| Compound | Case | Method | Ni–O interatomic distance (central atom to ligand) [Å] | Angle subtended at Ni by two O atoms [°] |
|---|---|---|---|---|
| gaseous Ni(O2CH) | name: (formato)nickel | ωB97X-D3(BJ) | 2.022 | 66 |